DFT results

[HSE06 (relaxed in HSE06)] nitrogen-on-oxygen substitutional defect in amorphous indium-gallium-zinc oxide (In:Ga:Zn molar ratio of 4:2:3), mean of the values at the individual sites (remark: a learned potential made the glass; not checked against measurements, and a related check on crystals missed): reaction energy of filling the O vacancy (negative if favourable) (from ½N2, charge 0 when empty and -1 when filled, Fermi level at the conduction band minimum) = 0.44 eV
[HSE06] low-density amorphous InGaZnO₄ (5.24 g/cm³) with one O atom replaced by N, at an O position whose bonds measured 1.84 and 1.84 Å to Ga and 2.04 Å to Zn before the defect was introduced (remark: a learned potential made the glass; not checked against measurements, and a related check on crystals missed; one site in one model): reaction energy of filling the O vacancy (negative if favourable) (from ½N2, charge 0 when empty and -1 when filled, Fermi level at the conduction band minimum) = 0.59 eV, reaction energy of filling the O vacancy (negative if favourable) (from ½N2, charge +2 when empty and -1 when filled, Fermi level at the conduction band minimum) = -0.38 eV
[r2SCAN] F_O defect in a-In-Zn-O (In/Zn = 5/1), at an O position whose bonds measured 1.87 and 1.91 Å to Zn and 2.03 Å to In before the defect was introduced (remark: a learned potential made the glass; not checked against measurements; one site in one model): reaction energy of filling the O vacancy (negative if favourable) (from ½F2, charge 0 when empty and +1 when filled, Fermi level at the conduction band minimum) = -5.03 eV, reaction energy of filling the O vacancy (negative if favourable) (from ½F2, charge +2 when empty and +1 when filled, Fermi level at the conduction band minimum) = -4.38 eV
[HSE06 (relaxed in HSE06)] Cl_O defect in a-In-Zn-O (In/Zn = 2/1), at an O site originally bonded to Zn at 1.87 Å, In at 2.04 Å, Zn at 2.05 Å (remark: a learned potential made the glass; not checked against measurements; one site in one model): reaction energy of filling the O vacancy (negative if favourable) (from ½Cl2, charge 0 when empty and +1 when filled, Fermi level at the conduction band minimum) = -1.66 eV, reaction energy of filling the O vacancy (negative if favourable) (from ½Cl2, charge +2 when empty and +1 when filled, Fermi level at the conduction band minimum) = -2.57 eV
[HSE06 (relaxed in HSE06)] F_O defect in a-In-Ga-O (In/Ga = 2/1), on a fourfold-coordinated O site with In neighbors at 2.08, 2.14, 2.15 and 2.40 Å in the defect-free host (remark: a learned potential made the glass; not checked against measurements; one site in one model): reaction energy of filling the O vacancy (negative if favourable) (from ½F2, charge 0 when empty and +1 when filled, Fermi level at the conduction band minimum) = -4.71 eV, reaction energy of filling the O vacancy (negative if favourable) (from ½F2, charge +2 when empty and +1 when filled, Fermi level at the conduction band minimum) = -4.49 eV
[DD-PBE0] nitrogen-on-oxygen substitutional defect in amorphous indium-gallium-zinc oxide (In:Ga:Zn molar ratio of 1:2:1), O site originally coordinated by two Ga (1.95, 1.98 Å), one Zn (2.03 Å) and one In (2.16 Å) (remark: a learned potential made the glass; not checked against measurements, and a related check on crystals missed; one site in one model): reaction energy of filling the O vacancy (negative if favourable) (from ½N2, charge 0 when empty and -1 when filled, Fermi level at the conduction band minimum) = -0.70 eV, reaction energy of filling the O vacancy (negative if favourable) (from ½N2, charge +2 when empty and -1 when filled, Fermi level at the conduction band minimum) = -1.99 eV
[r2SCAN] Cl on O's site in amorphous In-Ga-Zn oxide (In:Ga:Zn = 1:3:2), at an O site originally bonded to Ga at 1.89 Å, Zn at 1.99 Å, Zn at 1.99 Å, Zn at 2.00 Å (remark: a learned potential made the glass; not checked against measurements; one site in one model; includes a lasting rearrangement of the glass): reaction energy of filling the O vacancy (negative if favourable) (from ½Cl2, charge 0 when empty and +1 when filled, Fermi level at the conduction band minimum) = -2.40 eV, reaction energy of filling the O vacancy (negative if favourable) (from ½Cl2, charge +2 when empty and +1 when filled, Fermi level at the conduction band minimum) = -1.44 eV
[HSE06] N on O's site in amorphous In-Ga-Zn oxide (In:Ga:Zn = 2:3:1), at an O site originally bonded to Ga at 1.94 Å, Ga at 2.06 Å, In at 2.23 Å, In at 2.37 Å (remark: a learned potential made the glass; not checked against measurements, and a related check on crystals missed; one site in one model): reaction energy of filling the O vacancy (negative if favourable) (from ½N2, charge 0 when empty and -1 when filled, Fermi level at the conduction band minimum) = -0.46 eV, reaction energy of filling the O vacancy (negative if favourable) (from ½N2, charge +2 when empty and -1 when filled, Fermi level at the conduction band minimum) = -0.41 eV
[r2SCAN] N_O defect in a-Ga-Zn-O (Ga/Zn = 1/1), at an O position whose bonds measured 1.83 and 1.84 Å to Ga and 1.98 Å to Zn before the defect was introduced (remark: a learned potential made the glass; not checked against measurements, and a related check on crystals missed; one site in one model): reaction energy of filling the O vacancy (negative if favourable) (from ½N2, charge 0 when empty and -1 when filled, Fermi level at the conduction band minimum) = -0.88 eV, reaction energy of filling the O vacancy (negative if favourable) (from ½N2, charge +2 when empty and -1 when filled, Fermi level at the conduction band minimum) = -2.23 eV
[r2SCAN] nitrogen-on-oxygen substitutional defect in amorphous indium-gallium-zinc oxide (In:Ga:Zn molar ratio of 1:1:4), O site with d(O–Ga) = 1.82 Å and d(O–Zn) = 1.90, 1.94 Å in the defect-free cell (remark: a learned potential made the glass; not checked against measurements, and a related check on crystals missed; one site in one model): reaction energy of filling the O vacancy (negative if favourable) (from ½N2, charge 0 when empty and -1 when filled, Fermi level at the conduction band minimum) = 0.40 eV, reaction energy of filling the O vacancy (negative if favourable) (from ½N2, charge +2 when empty and -1 when filled, Fermi level at the conduction band minimum) = 0.25 eV
[HSE06] chlorine-on-oxygen substitutional defect in amorphous indium-gallium-zinc oxide (In:Ga:Zn molar ratio of 10:1:1), oxygen position formerly bound to one gallium (1.86 Å) and three indium atoms (2.18, 2.24, 2.28 Å) (remark: a learned potential made the glass; not checked against measurements; one site in one model; includes a lasting rearrangement of the glass): reaction energy of filling the O vacancy (negative if favourable) (from ½Cl2, charge 0 when empty and +1 when filled, Fermi level at the conduction band minimum) = -2.02 eV, reaction energy of filling the O vacancy (negative if favourable) (from ½Cl2, charge +2 when empty and +1 when filled, Fermi level at the conduction band minimum) = -1.63 eV
[HSE06] N on O's site in amorphous In-Zn oxide (In:Zn = 1:2), at an O site originally bonded to Zn at 1.92 Å, Zn at 1.99 Å, Zn at 2.06 Å, In at 2.28 Å (remark: a learned potential made the glass; not checked against measurements, and a related check on crystals missed; one site in one model): reaction energy of filling the O vacancy (negative if favourable) (from ½N2, charge 0 when empty and -1 when filled, Fermi level at the conduction band minimum) = 0.76 eV, reaction energy of filling the O vacancy (negative if favourable) (from ½N2, charge +2 when empty and -1 when filled, Fermi level at the conduction band minimum) = 1.16 eV